Simulation summary

| Crystal | Space group | System | Method | Remark | Result | experimental value |
|---|---|---|---|---|---|---|
| IrY | P6₃/mmc | - | MACE-MPA-0 (machine-learned potential) | - | elastic stiffness coefficient c44 40.88 GPa; Poisson's ratio (Hill) 0.343; aggregate compressional wave velocity V_P 4.003 km/s; v_t (polycrystal) 1.957 km/s; elastic Debye temperature θ_D 229.2 K | - |
| Si4C3Ge | Pmm2 | at 12 GPa | SevenNet-0 (machine-learned potential) | - | lowest q = 0 optical phonon frequency ν_opt (minus sign if imaginary) 102.1 cm-1 | - |
| AsCu₃S₄ | Pmn2₁ | biaxially strained by +1% in the (100) plane | BEEF-vdW | - | electronic density of states near the Fermi level (within about 0.4 eV) 0.175 states/eV per atom | - |
| CaHg₂Se₅Zn₂ | I4̄m2 | - | r2SCAN | - | volume per atom 28 Å³ per atom | - |
| Co₂CuTi₃ | P4/mmm | biaxially strained by +3% in the (001) plane | r2SCAN | doubtful | lattice parameter along the a axis 3.105 Å; unit-cell edge length c 8.774 Å; ρ 6.380 g/cm^3; average nearest-neighbor distance ⟨d_NN⟩ 2.626 Å; d_min(Co–first shell) 2.614 Å; distance from cobalt to the furthest atom in its first coordination sphere 2.645 Å | - |
| SnSi2Ge3 | Cm | -2% biaxial strain in the (001) plane | r2SCAN | - | lowest q = 0 optical phonon frequency ν_opt (minus sign if imaginary) 68.27 cm-1 | - |
| Pt7Cu | Fm-3m | - | r2SCAN | - | total EPC strength λ 0.480; electronic mean free path at T = 300 K 6.367 nm | - |
| HgPbTe2 | P-4m2 | - | PBEsol | - | volume per atom 40 Å³ per atom | - |
| AlClS | P3m1 | +1% uniaxial deformation along [11̄00] | HSE06+D3 | - | lattice parameter along the a axis 3.649 Å; unit-cell edge length c 6.311 Å; ρ 2.171 g/cm^3; average nearest-neighbor distance ⟨d_NN⟩ 2.151 Å; d_min(Cl–first shell) 2.076 Å; distance from chlorine to the furthest atom in its first coordination sphere 2.076 Å | unstrained AlClS (orthorhombic): density = 1.87 g/cm³ |
| In₂NZn₆ | Fm3̄m | - | HSE06 | doubtful: the k-mesh, or the interpolation on it, may be too coarse | electronic density of states near the Fermi level (within about 0.2 eV) 0.216 states/eV per atom | - |
| CaGe₄O₉ | C2 | - | rigid-ion Morse (force field) | - | K_0 110 GPa | - |
| Al₇As₅Sb₂ | I4̄m2 | - | LDA | - | effective mass of electrons 0.16 m₀ | - |
| Al₂AsGaInP₃ | Cm | - | Hartree-Fock | doubtful: it includes the strain energy of another functional's geometry | excess enthalpy over a mechanical mixture of Fmm2 In₂Al₂P₃As and Fmm2 Ga₂Al₂P₃As 1.393 meV/atom | - |
| Cu₂In | Cmcm | biaxially strained by +0.5% in the (001) plane | r2SCAN+D3(BJ)-ATM | - | volume per atom 15 Å³ per atom | - |
| GePRu₂Sc | I4mm | - | PET-MAD-S 1.6 (machine-learned potential) | - | ΔE_f -0.8 eV atom⁻¹ | - |
| CdGaInSrZn | C2 | - | r2SCAN | - | mean separation ⟨d⟩ between cadmium and its 4 closest neighbors 2.813 Å | - |
| RbZn4P2As | P4/mmm | - | HSE06 | - | calculated band-gap energy 1.0 eV | - |
| InPt₂Zn | Pmmm | - | PET-OMAD-S (machine-learned potential) | - | ΔE_f -0.5 eV atom⁻¹ | - |
| C₂Sc₃ | R3̄c | - | PBEsol | - | lowest q = 0 optical phonon frequency ν_opt (minus sign if imaginary) 45.73 cm-1 | - |
| Ga₂In₂LuN₅ | Imm2 | - | r2SCAN | - | lowest q = 0 optical phonon frequency ν_opt (minus sign if imaginary) 72.85 cm-1; isotropic average of the lattice thermal conductivity tensor at 300 K 40.66 W/mK; mean phonon thermal conductivity κ_ph at 300 K, excluding phonon-isotope scattering 41.87 W/mK | - |
| ZrTa2CN2 | I4mm | - | PBEsol | - | Voigt–Reuss–Hill shear modulus 169.0 GPa; Hill Young's modulus E_H 425.6 GPa; elastic stiffness coefficient c11 534.5 GPa; elastic stiffness coefficient c12 311.0 GPa; elastic stiffness coefficient c13 106.9 GPa; elastic stiffness coefficient c33 555.2 GPa | - |
| Ni₂W | P6/mmm | - | WC | - | volume per atom 12 Å³ per atom | - |
| zinc-blende aluminium phosphide | F4̄3m | biaxially strained by +3% in the (111) plane | r2SCAN | - | static k value 10 | unstrained AlP (zincblende, F-43m): static permittivity = 9.8 (298 K) |
| Al₂O₈PSb | Cmmm | - | r2SCAN | - | volume per atom 9 Å³ per atom | - |
| Ru2AlGa | P4/mmm | - | HSE06 | - | electronic density of states near the Fermi level (within about 0.2 eV) 0.701 states/eV per atom; average Fermi velocity 5.147 10⁵ m/s; Voigt–Reuss–Hill shear modulus 114.2 GPa; Hill Young's modulus E_H 293.8 GPa; elastic stiffness coefficient c11 392.1 GPa; elastic stiffness coefficient c12 127.2 GPa | - |
| MoO₆Sr₂W | P1̄ | - | r2SCAN | doubtful: the cell and its end members may not have kept one structure | excess enthalpy over a mechanical mixture of C2/m SrMoO₃ and C2/m SrWO₃ -18.96 meV/atom | - |
| AlMnRu | P4/nmm | - | r2SCAN | - | elastic stiffness coefficient c33 321.1 GPa; elastic stiffness coefficient c44 193.7 GPa; Poisson's ratio (Hill) 0.255; aggregate compressional wave velocity V_P 7.168 km/s; v_t (polycrystal) 4.109 km/s; elastic Debye temperature θ_D 587.6 K | - |
| GeSi₂VW₂ | Cmmm | with the lattice vectors of Ti₂VSi₂Ge | vdW-DF-cx | - | electronic density of states near the Fermi level (within about 0.2 eV) 0.683 states/eV per atom | - |
| AlAuCsF₆ | C2 | - | v2-sregTM | - | calculated band-gap energy 0.0 eV | - |
| lead metasilicate (PbSiO₃) | Pm3̄m | biaxially strained by -4.5% in the (001) plane | BLYP | - | strain energy E_s 31.33 meV/atom; mean in-plane stress (negative in compression) -10.97 GPa | - |
| CuHfMo | P4/nmm | - | AM05 | - | electronic density of states near the Fermi level (within about 0.2 eV) 0.450 states/eV per atom | - |
| Al₆As₂PSb₃ | P3m1 | biaxially strained by -1.5% in the (0001) plane | r2SCAN | - | lowest q = 0 optical phonon frequency ν_opt (minus sign if imaginary) 37.06 cm-1; isotropic average of the lattice thermal conductivity tensor at 300 K 27.62 W/mK; lattice thermal conductivity perpendicular to the c axis at 300 K 33.16 W/mK; mean phonon thermal conductivity κ_ph at 300 K, excluding phonon-isotope scattering 27.98 W/mK | - |